When LaCo2Ga2 (I4/mmm) is calculated with DFT (r2SCAN) (remark: metallic, and in good metals electrons carry most of the heat), the ratio of bulk modulus to shear modulus is 1.90, the longitudinal sound velocity is 4.34 km/s, the transverse sound velocity is 2.41 km/s, the average sound velocity is 2.69 km/s, the Debye temperature θD is 307 K and the minimum phonon thermal conductivity is 0.75 W m-1 K-1.
When EuPb (P4/mmm) is calculated with DFT (r2SCAN) (remark: metallic, and in good metals electrons carry most of the heat), the ratio of bulk modulus to shear modulus is 1.61, the longitudinal sound velocity is 2.73 km/s, the transverse sound velocity is 1.59 km/s, the average sound velocity is 1.76 km/s, the Debye temperature θD is 167 K and the minimum phonon thermal conductivity is 0.33 W m-1 K-1.
When ScPd5Al2 (I4/mmm) is calculated with DFT (r2SCAN) (remark: metallic, and in good metals electrons carry most of the heat), the ratio of bulk modulus to shear modulus is 2.23, the longitudinal sound velocity is 5.44 km/s, the transverse sound velocity is 2.88 km/s, the average sound velocity is 3.22 km/s, the Debye temperature θD is 389 K and the minimum phonon thermal conductivity is 1.0 W m-1 K-1.
We ran DFT (r2SCAN) on Au2Ga2Sn (P63/mmc) (remark: metallic, and in good metals electrons carry most of the heat) and found that its ratio of bulk modulus to shear modulus is 3.36, its longitudinal sound velocity is 3.40 km/s, its transverse sound velocity is 1.57 km/s, its average sound velocity is 1.77 km/s, its Debye temperature θD is 192 K and its minimum phonon thermal conductivity is 0.49 W m-1 K-1.
We ran r²SCAN+rVV10 on C4H8CuO6 (P-1) and found that its ratio of bulk modulus to shear modulus is 2.37, its longitudinal sound velocity is 4.05 km/s, its transverse sound velocity is 2.11 km/s, its average sound velocity is 2.36 km/s, its Debye temperature θD is 334 K and its minimum phonon thermal conductivity is 1.0 W m-1 K-1.
We ran DFT (r2SCAN) on Mg2Sr13 (P-1) (remark: metallic, and in good metals electrons carry most of the heat) and found that its ratio of bulk modulus to shear modulus is 1.75, its longitudinal sound velocity is 3.01 km/s, its transverse sound velocity is 1.71 km/s, its average sound velocity is 1.90 km/s, its Debye temperature θD is 152 K and its minimum phonon thermal conductivity is 0.26 W m-1 K-1.
When TlPO4 (Cmcm) is calculated with DFT (r2SCAN), the ratio of bulk modulus to shear modulus is 2.05, the longitudinal sound velocity is 4.42 km/s, the transverse sound velocity is 2.40 km/s, the average sound velocity is 2.68 km/s, the Debye temperature θD is 338 K and the minimum phonon thermal conductivity is 0.92 W m-1 K-1.
When La4MgZn3 (Pmmm) is calculated with DFT (r2SCAN) (remark: metallic, and in good metals electrons carry most of the heat), the ratio of bulk modulus to shear modulus is 1.83, the longitudinal sound velocity is 3.62 km/s, the transverse sound velocity is 2.04 km/s, the average sound velocity is 2.27 km/s, the Debye temperature θD is 224 K and the minimum phonon thermal conductivity is 0.47 W m-1 K-1.
We ran DFT (r2SCAN) on AgBa2In3Zn4 (P-4m2) (remark: metallic, and in good metals electrons carry most of the heat) and found that its ratio of bulk modulus to shear modulus is 2.37, its longitudinal sound velocity is 3.34 km/s, its transverse sound velocity is 1.73 km/s, its average sound velocity is 1.94 km/s, its Debye temperature θD is 198 K and its minimum phonon thermal conductivity is 0.44 W m-1 K-1.
When BaY4Zn5 (P4/mmm) is calculated with DFT (r2SCAN) (remark: metallic, and in good metals electrons carry most of the heat), the ratio of bulk modulus to shear modulus is 1.75, the longitudinal sound velocity is 4.10 km/s, the transverse sound velocity is 2.34 km/s, the average sound velocity is 2.60 km/s, the Debye temperature θD is 267 K and the minimum phonon thermal conductivity is 0.58 W m-1 K-1.
We ran r²SCAN+rVV10 on C4H14CuK2N6O8 (P21/c) and found that its ratio of bulk modulus to shear modulus is 2.47, its longitudinal sound velocity is 3.95 km/s, its transverse sound velocity is 2.02 km/s, its average sound velocity is 2.27 km/s, its Debye temperature θD is 319 K and its minimum phonon thermal conductivity is 0.99 W m-1 K-1.
We ran DFT (r2SCAN) on La3MoN5 (I4/mcm) and found that its ratio of bulk modulus to shear modulus is 1.93, its longitudinal sound velocity is 5.63 km/s, its transverse sound velocity is 3.11 km/s, its average sound velocity is 3.47 km/s, its Debye temperature θD is 413 K and its minimum phonon thermal conductivity is 1.1 W m-1 K-1.